DFT results

Within RPBE//rev-vdW-DF2, the reaction Ni(CH3)Cl* + H* → NiCl* + CH4* on Al/Ni-terminated NiAl(110) (remark: the saddle is only one stage's, and another may be higher; DFT didn't follow the whole path) is found to have a transition-state energy relative to the separately adsorbed reactants of 0.32 eV. Si–C bond cleavage by aqueous OH⁻ in the low-k organosilicate cluster model SiF3-CH3 (microsolvated by 2 extra waters, 1 mol/L etchant, associative route) was studied in r2SCAN-D4/SMD//B3LYP-D4 (remark: this method missed its lab check; the change with temperature is unreliable), where its log10 of the per-bond transition state theory rate in s⁻¹ at 80 °C in 1 M etchant equals -6.2.